In4SSe3 (P63mc), negative charge carriers (e⁻); HSE06+SOC; highest power factor normalised by the relaxation time at room temperature: 1.5 ×10¹⁰ W/(m K² s); highest power factor normalised by the relaxation time at 600 K: 3.9 ×10¹⁰ W/(m K² s)
Ge2MnY2 (C2/m); r²SCAN+SOC; μ_orb of Mn (spins ∥ [1 0 0.53]): 0.010 μB; m_orb(Mn) for M ∥ b: 0.008 μB